Calculated properties

Formula, System, Method, Remark, (+1/0) charge transition level above the VBM of 4H-SiC [eV]
C vacancy with added 4 H near the interface of SiO2 on the polar faces of 4H-SiC, "depth 3.8 Å in the 4H-SiC, SiO2 on Si-face (0001), interface 1", TASK, one site in one model; one charge is only metastable; the same calculation in HSE06 missed its lab check, -0.76